{"compound": "zincblende carborundum", "system": "nitrogen substitutional on carbon, charge state +1, free-carrier scattering neglected, defect concentration 1 × 10²⁰ cm⁻³", "method": "PBEsol (partly with r2SCAN force constants) + T-matrix and Boltzmann transport", "remark": "the same calculation in r2SCAN missed its lab check on dopants that give free carriers; the defect's scattering is probably a little low; the change in the bonds probably reaches beyond the atoms calculated", "mean defect-induced phonon scattering rate at 2 THz [ns⁻¹]": 0.0017, "mean defect-induced phonon scattering rate at 3 THz [ns⁻¹]": 0.0095, "mean defect-induced phonon scattering rate at 4 THz [ns⁻¹]": 0.036, "mean defect-induced phonon scattering rate at 6 THz [ns⁻¹]": 0.31, "mean defect-induced phonon scattering rate at 8 THz [ns⁻¹]": 1.8, "mean defect-induced phonon scattering rate at 12 THz [ns⁻¹]": 7.4}